Computed values

DFT-r2SCAN predicts that V₂CSi in R3̄m, no. 166 has a formation enthalpy of -0.5 eV/atom.
DFT-PBE gives Cr₆Fe₆C in Fd3̄m, no. 227 a formation enthalpy of 0.1 eV/atom.
SCAN gives ordered Si₀.₅Sn₀.₅ in P3m1, no. 156 (remark: doubtful: it includes the strain energy of another functional's geometry) a formation enthalpy of 0.2 eV/atom.
When PbTiO3 (P4mm) is measured, the formation enthalpy is -1145.2 kJ/mol (tetragonal, 298 K). MS2 predicts that PbTiO₃ in P4mm, no. 99 has a formation enthalpy of -2.5 eV/atom.
RPBE predicts that HfSnSi₂O₈ in P2, no. 3 (remark: doubtful: it includes the strain energy of another functional's geometry) has a formation enthalpy of -2.2 eV/atom.
DFT-PBE predicts that HfCoNiSi2 in I-4m2 (remark: doubtful: it includes the strain energy of another functional's geometry) has a formation enthalpy of -0.7 eV/atom.
DFT-PBEsol gives CdGaGeH in P3m1, no. 156 (remark: doubtful: it includes the strain energy of another functional's geometry) a formation enthalpy of 0.3 eV/atom.
r2SCAN+rVV10 predicts that Au₆STeCl₂ in C2, no. 5 (remark: doubtful: it includes the strain energy of another functional's geometry) has a formation enthalpy of 0.1 eV/atom.
SevenNet-l3i5 (machine-learned potential) predicts that Pd3Co3Si2 in Pmmm has a formation enthalpy of -0.3 eV/atom.
DFT-r2SCAN gives Co₃Cu₃Al₂ in R3̄m, no. 166 (remark: doubtful) a formation enthalpy of -0.1 eV/atom.
rSCAN predicts that an ultrathin sheet of YCl₃ (remark: doubtful: it includes the strain energy of another functional's geometry) has a formation enthalpy of -2.6 eV/atom.
DFT-PBEsol gives LuYGa₂O₆ in Imm2, no. 44 a formation enthalpy of -2.7 eV/atom.
PET-OMat-S (machine-learned potential) gives Sn₃As₄ in P6₃/m, no. 176 a formation enthalpy of 0.1 eV/atom.
DFT-PBE gives LiFeAs in P4/nmm a formation enthalpy of -0.4 eV/atom.
WC predicts that HfTi₂O₆ in C2, no. 5 (remark: doubtful: it includes the strain energy of another functional's geometry) has a formation enthalpy of -3.0 eV/atom.
DFT-r2SCAN predicts that IrCu₂ in P3̄m1, no. 164 (remark: doubtful: it includes the strain energy of another functional's geometry) has a formation enthalpy of 0.1 eV/atom.